First-principles data

At the ωB97M-V/C-PCM//B3LYP-D4 level, the aqueous cleavage of the Ga-N bond of GaF2(H2O)-NHGa(OH)2(H2O) (a cluster model of GaN) by water (3 further explicit waters, in pure water, hydrolysis) (remark: this method missed its lab check; the metal has fewer neighbors than in many solids, so may react far more easily than its film; the metal may hold too few waters; ωB97M-V's barriers on metals are below measured ones; forms with a further bridge, which can be much lower, were left out) shows a free energy of activation ΔG_act (25 °C, max. rise from reactants or any prior minimum) of 40.9 kJ/mol and a log10 of the Eyring rate constant per bond (s⁻¹) in pure water at 25 °C of 5.6.